Calculated properties

Formula	System	Functional	Remark	Result
clean (110) facet of W	reaction CF3C2H4SH → C3H4F3S* + H* (by C-H scission), surface cell area 1.13 nm²	RPBE//r²SCAN+rVV10	r2SCAN+rVV10 missed its lab check on barriers	ΔE‡ (from the adsorbed state) 1.06 eV; transition-state energy relative to the separated reactants 0.30 eV
unpassivated Pt(111) surface	reaction SiMe3(NMe2) → SiMe3* + NMe2* (dissociative adsorption), 1.07 nm² supercell	r²SCAN+rVV10	this method missed its lab check on barriers; its electronic state is in doubt	transition-state energy relative to the adsorbed state 0.98 eV; transition-state energy relative to the separated reactants -0.57 eV; activation energy of the reverse reaction 0.80 eV; overall activation energy, largest rise from any state to a later one 0.98 eV
amorphous Si3N4 with 4.3×10¹⁴ cm⁻² NH2 and 4.3×10¹⁴ cm⁻² NH	reaction Mo(C6H6)2 → Mo(C6H6)* + C6H6 at a full inhibitor layer of acetic acid (bound by AcOH + NH2* → C2H3O2* + NH3; 4.3 per nm²), surface cell area 1.16 nm²	r²SCAN+rVV10	not checked against measurements; from a constrained structure, not a true saddle; its edge-sharing tetrahedra may be unusually reactive; one patch of a glass that a learned potential made; the slab has a lower form; the true top may be higher	ΔE‡ (from the adsorbed state) 1.22 eV
Si(001)-2x1:Cl containing one P atom in the subsurface position right below the reaction site	reaction H2(g) + Cl* → H* + HCl(g) (exchange with a surface group; the two bonds swap partners) at a surface Si atom, 2.36 nm² supercell	HSE06-D3(BJ)//r²SCAN+rVV10	not checked against measurements; its electronic state is in doubt	transition-state energy relative to the adsorbed state 1.96 eV; transition-state energy relative to the separated reactants 1.91 eV; Eb,rev referenced to the adsorbed products 1.35 eV